DFT results

A-type La₂O₃, pair made of Zr substituting for La and a vacant O site (Zr_La–Va_O), charge 0, spin 1/2, on the O site with 4 La at a mean 2.39 Å, about Cs symmetry, nucleus: La with 7 O at 2.36 to 2.69 Å, 3.99 Å from the atom with the most spin, mean of 2 alike; r2SCAN on HSE06 geometries (remark: hardly checked against measurements for such a metal; this charge is never the stable one; the orbital term is left out, and may be large; the isotropic part lacks core polarization); isotropic hyperfine constant a_iso of ¹³⁹La 8.58 MHz; anisotropic ¹³⁹La hyperfine coupling constant b (A∥ = a + 2b) 0.47 MHz
orthorhombic HfO₂ (space group Pca2₁), pair made of La substituting for Hf and Ta substituting for Hf (La_Hf–Ta_Hf), charge +1, spin 1/2, about C1 symmetry, nucleus: La with 8 O at 2.29 to 2.91 Å, part of the defect, 2.31 Å from the atom with the most spin; r2SCAN on HSE06 geometries (remark: a lower, rearranged state exists; the electron may be partly the host's own; the isotropic part lacks core polarization); isotropic hyperfine constant a_iso of ¹³⁹La 137 MHz; anisotropic ¹³⁹La hyperfine coupling constant b (A∥ = a + 2b) 49.6 MHz
ZrHfO₄ (space group Pc), pair made of La substituting for Zr and W substituting for Hf (La_Zr–W_Hf), polar orthorhombic phase, Hf and Zr in alternate (001) planes, charge -3, spin 1, about C1 symmetry, nucleus: La with 8 O at 2.22 to 2.65 Å, part of the defect, 3.66 Å from the atom with the most spin; PBEsol on HSE06 geometries (remark: hardly checked against measurements for such a metal; the isotropic part lacks core polarization); isotropic hyperfine constant a_iso of ¹³⁹La 5.11 MHz; anisotropic ¹³⁹La hyperfine coupling constant b (A∥ = a + 2b) 0.56 MHz
HfSiO4 (space group I41/amd), La on Hf's site next to La on Hf's site, charge 0, spin 1, about C1 symmetry, nucleus: La with 8 O at 2.27 to 2.52 Å, part of the defect, 6.05 Å from the atom with the most spin; PBEsol on HSE06 geometries (remark: the defect's images may have set the spin's place; the isotropic part lacks core polarization); isotropic hyperfine constant a_iso of ¹³⁹La -13.2 MHz; anisotropic ¹³⁹La hyperfine coupling constant b (A∥ = a + 2b) 24.7 MHz